Formula & System & Method & Ir–C separation for the bond that undergoes scission in the reaction [angstrom] & Mayer bond order for the iridium–carbon bond that undergoes cleavage in the reaction & Al–C separation for the bond that undergoes scission in the reaction [angstrom] & Mayer bond order for the aluminum–carbon bond that undergoes cleavage in the reaction & Separation of the iridium and carbon atoms between which the reaction forms a bond [angstrom] & Ir–C Mayer BO (bond made in the reaction) \\
\hline
reactant complex of the gas-phase ligand exchange Ir(EtCp)(CO)2 + Al(CH3)3 → Ir(CH3)(CO)2 + Al(EtCp)(CH3)2 & calculated as a singlet & ωB97X-D3(BJ) & 2.23 & 1.84 & 1.98 & 1.04 & 3.65 & 0.00 \\